Compound  Case  Functional  Remark  Result
Ag in place of one Ru atom 4.6 Å below the Ru(10-10) surface  -  r2SCAN+rVV10 on rescaled rev-vdW-DF2 geometries  the same calculation in rev-vdW-DF2 missed its lab check on pure metals  substitution energy (Ag taken from solid Ag, Ru returned to solid Ru) 1.81 eV
substitutional I on the Ti site 4.2 Å below the Si-terminated C49-TiSi2(021) surface  axes a < c < b  BEEF-vdW on rescaled rev-vdW-DF2 geometries  the same calculation in rev-vdW-DF2 missed its lab check on pure metals; the real surface would probably be partly covered by its own adatoms  substitution energy (I taken from gaseous HI minus ½ H2, Ti returned to solid Ti) 7.66 eV
copper substituted for one silicon atom 2.6 Å beneath the silicon-terminated (011) surface of RhSi with the MnP-type structure  axis convention b < a < c  RPBE on rescaled rev-vdW-DF2 geometries  the same calculation in rev-vdW-DF2 missed its lab check on pure metals  substitution energy (Cu taken from solid Cu, Si returned to solid Si) 2.45 eV; segregation energy (from the like site 4.2 Å deep, negative if this site is favored) 0.06 eV
Si in place of one Al atom 2.1 Å below the Al/Ru-terminated RuAl(110) surface  -  rev-vdW-DF2  this method missed its lab check on pure metals  substitution energy (Si taken from solid Si, Al returned to solid Al) -0.36 eV; segregation energy (from the like site 4.2 Å deep, negative if this site is favored) 0.00 eV
Ge substituting for one Ni atom at a depth of 0.2 Å in Al/Ni-terminated NiAl(110)  Ge shifts off the site during geometry optimization  rev-vdW-DF2  this method missed its lab check on pure metals  substitution energy (Ge taken from solid Ge, Ni returned to ferromagnetic solid Ni) 0.51 eV; segregation energy (from the like site 4.2 Å deep, negative if this site is favored) -1.95 eV
C substituting for one Sc atom at a depth of 0.2 Å in Al/Sc-terminated Al3Sc(111)  C shifts off the site during geometry optimization  BEEF-vdW on rescaled rev-vdW-DF2 geometries  the same calculation in rev-vdW-DF2 missed its lab check on pure metals; metastable, as a structure with a displaced host atom lies lower  substitution energy (C taken from gaseous CH4 minus 2 H2, Sc returned to solid Sc) 4.24 eV; segregation energy (from the like site 4.9 Å deep, negative if this site is favored) -0.52 eV
O filling a single Ni vacancy 3.8 Å beneath the δ-Ni2Si(100) surface with Ni termination  c > a > b cell setting, O does not stay on the site when relaxed  BEEF-vdW on rescaled rev-vdW-DF2 geometries  the same calculation in rev-vdW-DF2 missed its lab check on pure metals; the clean slab may be magnetic  substitution energy (O taken from gaseous H2O minus H2, Ni returned to ferromagnetic solid Ni) 2.59 eV
Mo in place of one Ta atom 2.2 Å below the Ta(110) surface  -  r2SCAN+rVV10 on rescaled rev-vdW-DF2 geometries  the same calculation in rev-vdW-DF2 missed its lab check on pure metals  substitution energy (Mo taken from solid Mo, Ta returned to solid Ta) -0.34 eV; segregation energy (from the like site 4.6 Å deep, negative if this site is favored) 0.06 eV